1. CH3CHCH2 adsorbed on Ni(111): rev-vdW-DF2 (remark: this method missed its lab check) surface binding energy of the adsorbate, Eb (negative if bound) -1.11 eV, formation energy relative to CH4(g) and H2(g) 1.72 eV
2. RuOBr2⁺ formation from gaseous RuO2Br2⁺ by neutral loss of O: ωB97M-V//ωB97X-D3(BJ) (remark: not checked against measurements) dissociation energy (T = 0 K) 3.01 eV
3. MeOH adsorbed on fluorinated monoclinic HfO2(001), with 7.6 bridging F per nm², coverage 0.95 per nm², intact: HSE06-D3//r2SCAN+rVV10 (remark: not checked against measurements; one of several forms of this termination; the surface is metastable, as it has a lower form) adsorption energy, negative when adsorption is favourable -1.43 eV
4. Cl substituting for Si at the Σ9 (221)[1-10] symmetric tilt grain boundary in fluorite CoSi2, X_Si substitutional at the GB, distance to GB plane 0.2 Å, one X atom per 1.27 nm²: r2SCAN meta-GGA (remark: not checked against measurements) solute binding energy relative to a substitutional site in bulk CoSi2, negative if bound -1.11 eV
5. bulk crystalline HfF4 in C2/c, etch reaction HfF4(s) + HI(g) → HfF3I(g) + HF(g): HSE06-D3(BJ)//r2SCAN+rVV10 (remark: only r2SCAN+rVV10 has a lab check's verdict) overall reaction energy per removed atom 2.60 eV
6. amorphous SiO2 with 4.1 OH per nm², C atom (in C3H7AlO; bonded to 3 H and C; one of 2 alike) of the adsorbed product of the step O-H* + O-AlMe(OiPr)* → (O)2Al(OiPr)* + CH4 (earlier: AlMe2(OiPr) monomer binds at O-H and loses Me as CH4), coverage 0.69 per nm²: PBEsol ΔSCF on r2SCAN+rVV10 geometries (remark: its lab check passed, but had no case like this; one small patch, and a learned potential made the glass; the surface is metastable, as it has a lower form; the product may have lower forms) C 1s binding energy (referenced to the vacuum level of the adsorbate-free surface, calibrated to one measured line) 290.71 eV
7. the aqueous cleavage of the Al-O bond of Al(OH)2(H2O)-OSi(OH)3 (a cluster model of a silicate of Al) by acetic acid, 3 further explicit waters, etchant at 1 mol/L, a path on which the metal first binds the new group: PBE0-D3(BJ)/SMD//B3LYP-D4 (remark: this method missed its lab check; the change with temperature is unreliable; the metal has fewer neighbors than in many solids, so may react far more easily than its film; the metal may hold too few waters; ωB97M-V's barriers on metals are below measured ones; forms with a further bridge, which can be much lower, were left out) log10 k (Eyring, per bond, k in s⁻¹, 80 °C, 1 M etchant) 7.3
8. non-crystalline InGaZnO4 carrying 6.9 OH per nm² of surface, surface O atom (bonded to H and Ga, and to Mg of the adsorbate; accepting an H bond from O; 0.8 Å below the adsorbate-free surface's top heavy atom) beside the adsorbed product of the step O-Mg(C5H5)* + H2O → O-Mg(OH)* + CpH (earlier: MgCp2 binds at O-H and loses Cp as CpH), areal coverage of 0.86 per square nanometer: PBEsol ΔSCF on r2SCAN+rVV10 geometries (remark: its lab check passed, but had no case like this; one small patch, and a learned potential made the glass; the surface is metastable, as it has a lower form; the product may have lower forms) O 1s binding energy (referenced to the vacuum level of the adsorbate-free surface, calibrated to one measured line) 537.44 eV, O 1s core-level shift with respect to the substrate line 2.80 eV
9. amorphous In-Ga oxide (In:Ga = 1:2), O atom (of a hydroxyl; neighbours Ga at 1.89 Å (which has 5 O), In at 2.22 Å (6 O); H at 0.995 Å; 0.99 Å from the defect) at interstitial H (charge +1; as a hydroxyl; nearest metals Ga at 2.4 Å, Ga at 2.5 Å, In at 2.6 Å, In at 2.9 Å and In at 3.1 Å): LAK on r2SCAN geometries (remark: such values missed their lab check; a learned potential made the glass; the sign means little, as η is near 1) oxygen-17 quadrupolar coupling C_Q -4.64 MHz, asymmetry parameter η of the electric field gradient tensor 1
10. barium-doped ZrO2 in the polar Pca2_1 phase, Ba on 3.12% of cation sites with compensating V_O on 1.56% of O sites, (001) film, +2% epitaxial strain, one Zr31BaO63 SQS supercell: r2SCAN+rVV10 Born effective charge Z* of Ba (average) 2.84 e, Born effective charge Z* of Zr (average) 5.35 e, Born effective charge Z* of O (average) -2.68 e
11. amorphous oxide with a metal composition of In:Ga:Zn = 1:1:2, In atom (bonded to 5 O at 2.06 to 2.22 Å), undefected host, quenched structure no. 4: r2SCAN meta-GGA (remark: such values missed their lab check, which had only other elements; a learned potential made the glass) C_Q(¹¹⁵In) -266 MHz, asymmetry parameter η of the electric field gradient tensor 0.64
12. pseudomorphic Ru on clean TaC(100): rev-vdW-DF2 (remark: the same calculation in r2SCAN+rVV10 missed its lab check on wetting) formation energy per atom of monolayer 1 relative to the unstrained bulk metal (negative = wetting) 1.05 eV, ΔE per atom for adding monolayer 2 from unstrained bulk metal 0.53 eV, ΔE per atom for adding monolayer 3 from unstrained bulk metal 0.31 eV, energy per unit area to cover the bare substrate with one monolayer taken from the bulk metal 1.70 J/m², cohesive energy per atom of the first monolayer on the substrate, including film–substrate bonding, vs. free atoms (positive = bound) 6.11 eV